First-principles data

According to transition-state theory on HSE06-D3(BJ)//r²SCAN+rVV10, the reaction O-H* + MoO2Cl2 → O-MoO2Cl* + HCl at a full inhibitor layer of CF3COOH (bound by CF3COOH + OH* → C2O2F3* + H2O; 3.4 per nm²) on amorphous SiO2 surface with an OH density of 4.1 nm⁻² (in-plane cell area 1.45 nm², pressure of the gas 10 Pa) (remark: not checked against measurements; one patch of a glass that a learned potential made; the slab has a lower form; with estimated vibrations) has an Arrhenius activation energy at 400 °C, relative to the adsorbed state of 1.44 eV, a base-10 logarithm of the unimolecular rate constant from the adsorbed state in s⁻¹ at 400 °C of 0.8, a log10 of the back-reaction rate constant in s⁻¹ at 400 °C of 8.4 and a log10 of the probability of reaction per gas-surface collision at 400 °C of -13.6.